{"compound": "P4₂/mnm MnF₂(100)/Fm3̄m BaTe(100)", "method": "r²SCAN+rVV10 with HSE06 band edges", "valence band lineup (MnF₂ measured from BaTe) [eV]": -1.54, "conduction band lineup (MnF₂ measured from BaTe) [eV]": 1.24}
{"compound": "F4̄3m BeTe(100)/I4̄2d MgGeP₂(001), fit 2", "method": "r²SCAN+rVV10", "remark": "not checked against measurements", "valence band lineup (BeTe measured from MgGeP₂) [eV]": 0.72, "conduction band lineup (BeTe measured from MgGeP₂) [eV]": 1.07}